formula; symmetry; case; functional; calculated band gap [eV]
SeO2Cl2; Fdd2, orthorhombic; P = 2 GPa; HSE06+D3; 4.2
NbMoSeTe3; P-6m2, hexagonal; -1.5% strain applied along the [1-100] axis; DFT (LDA); 0.0
SrCa2TeN4; Pmn21, orthorhombic; -; r2SCANh; 2.9
MgHg3S4 (magnesium mercury sulfide); R3m, rhombohedral; +1.6% (0001) biaxial strain; M06-SX; 1.1